Relaxed structures from a DFT study of the gas-phase reaction Hf(MeCp)2(CH3)2 + HOSiH2OSiH2OH → Hf(OSiH2OSiH2OH)(MeCp)2(CH3) + CH4; second reactant: a molecular model of a pair of neighbouring silanols, surface modeled: silica

They can include metastable forms and fragments. Learned potentials proposed many of the starting structures.

An intermediate (14 C, 26 H, 1 Hf, 3 O and 2 Si atoms, singlet), relaxed in ωB97X-D3(BJ):
46
pbc="F F F"
Hf 0.158 0.505 -0.579
C -2.981 -2.054 0.915
H -3.359 -2.73 0.134
H -3.183 -2.482 1.906
H -3.481 -1.078 0.83
C 2.311 1.141 -0.829
H 2.944 0.307 -1.18
H 2.463 1.979 -1.53
H 2.717 1.464 0.145
C 0.763 1.961 2.578
H 0.45 1.106 3.193
H 1.815 1.811 2.294
H 0.71 2.866 3.204
C -0.112 2.108 1.364
C 0.171 2.892 0.215
H 1.07 3.489 0.064
C -0.905 2.764 -0.699
H -0.98 3.252 -1.67
C -1.865 1.896 -0.118
H -2.814 1.596 -0.562
C -1.375 1.496 1.151
H -1.879 0.824 1.847
C 1.366 0.922 -3.95
H 1.138 1.997 -3.889
H 2.415 0.778 -3.657
H 1.263 0.617 -5.004
C 0.442 0.113 -3.085
C 0.753 -1.115 -2.433
H 1.734 -1.59 -2.415
C -0.418 -1.609 -1.817
H -0.492 -2.519 -1.223
C -1.458 -0.675 -2.043
H -2.487 -0.766 -1.696
C -0.925 0.379 -2.84
H -1.479 1.241 -3.211
O 0.581 -0.814 0.874
H -1.897 -1.921 0.794
Si 1.791 -1.839 1.222
H 2.099 -2.706 0.054
H 3.004 -1.088 1.629
O 1.332 -2.812 2.46
Si 0.079 -2.756 3.515
H 0.569 -2.947 4.899
H -0.872 -3.84 3.159
O -0.647 -1.281 3.432
H -0.533 -0.883 2.554

The reactants' complex (14 C, 26 H, 1 Hf, 3 O and 2 Si atoms, singlet), relaxed in ωB97X-D3(BJ):
46
pbc="F F F"
Hf -0.593 -0.725 0.785
C -2.776 -0.5 1.319
H -3.412 -0.464 0.418
H -2.949 0.439 1.874
H -3.161 -1.32 1.952
C -0.446 1.219 -0.38
H -0.864 1.155 -1.397
H -1.001 1.998 0.17
H 0.609 1.532 -0.431
C -2.392 -1.187 -2.281
H -2.575 -1.822 -3.163
H -2.067 -0.201 -2.644
H -3.348 -1.061 -1.753
C -1.355 -1.813 -1.393
C -1.593 -2.742 -0.347
H -2.575 -3.085 -0.02
C -0.347 -3.13 0.206
H -0.199 -3.841 1.018
C 0.673 -2.444 -0.504
H 1.746 -2.53 -0.339
C 0.051 -1.634 -1.485
H 0.564 -0.976 -2.185
C -0.389 2.187 2.862
H -1.478 2.258 2.719
H 0.098 2.84 2.124
H -0.156 2.581 3.864
C 0.092 0.77 2.729
C 1.29 0.343 2.094
H 1.99 0.99 1.565
C 1.405 -1.059 2.25
H 2.223 -1.677 1.882
C 0.273 -1.512 2.977
H 0.064 -2.54 3.271
C -0.529 -0.381 3.277
H -1.469 -0.392 3.827
O 3.129 2.073 -0.49
H 2.853 2.906 -0.89
Si 3.388 0.81 -1.512
H 4.755 0.86 -2.085
H 3.201 -0.416 -0.705
O 2.319 0.815 -2.75
Si 1.355 1.902 -3.51
H 2.077 2.481 -4.663
H 0.133 1.177 -3.929
O 1.003 3.168 -2.518
H 0.381 2.946 -1.808
